Simulation summary

| Crystal | Symmetry | Theory | Formation enthalpy [eV/atom] |
|---|---|---|---|
| Pa2SO3 | Pn-3m, no. 224 | MACE-MPA-0 (machine-learned potential) | -2.8 |